Simulation summary

With r2SCAN+rVV10, we obtain for SnMgSeTe (space group P63mc) a hole mass (harmonic mean over directions) of 0.465 m_e.
With DFT-HSE06, we obtain for MoGa (space group Cmcm) a volume of 14.9 Å³/atom.
Calculations on Sb2S2Se (space group R-3m) (at 1.5 GPa) with optPBE-vdW yield a lowest optical phonon at the zone centre (negative if imaginary) of 55.89 cm⁻¹.
Calculations on Ag$_{3}$NbSe$_{2}$Te$_{2}$ (space group No. 35) with DFT-PBEsol yield a transverse speed of sound in a polycrystal of 1.465 km/s and an elastic Debye temperature of 157.4 K.
Calculations on the Cr-Mo-Co compound Cr$_{2}$MoCo (space group No. 225) with DFT-PBEsol (remark: doubtful) yield a density of states within about 0.4 eV of the Fermi level of 1.105 states/eV per atom, a spin polarisation near the Fermi level of 45.00 %, a shear modulus (Hill average) of 108.8 GPa, a Young's modulus (Hill average) of 285.6 GPa, a highest zone-centre vibration of the computed cell of 269.9 cm⁻¹ and a Poisson's ratio (Hill average) of 0.312.
Calculations on ordered Mg$_{0.75}$Zn$_{0.25}$O (space group No. 12) (under biaxial strain of +0.8% in the (010) plane) with HSE06+BSE yield a refractive index at 589 nm with excitons of 1.916.
With OFR2, we obtain for RbNiSe2 (space group I-4m2) a volume of 24.6 Å³/atom.
Calculations on V3Cr2 (space group Fmmm) with DFT-r2SCAN yield a density of states within about 0.4 eV of the Fermi level of 1.165 states/eV per atom.
Calculations on ordered ScTe$_{0.5}$Se$_{0.5}$ (space group No. 194) with DFT-r2SCAN yield a density of states within about 0.2 eV of the Fermi level of 0.411 states/eV per atom.
Calculations on the Zr-Co-Ni-Pd compound Zr$_{8}$Co$_{2}$NiPd (space group No. 89) with DFT-r2SCAN yield a volume of 18.7 Å³/atom.
With DFT (LDA), we obtain for the rubidium silver rhodium hydride Rb$_{2}$AgRhH$_{6}$ (space group No. 164) (under biaxial strain of -4.5% in the (0001) plane) a volume of 13.8 Å³/atom.
With DFT (LDA), we obtain for the W-Ni-In compound WNi$_{3}$In$_{2}$ (space group No. 123) a volume of 13.8 Å³/atom.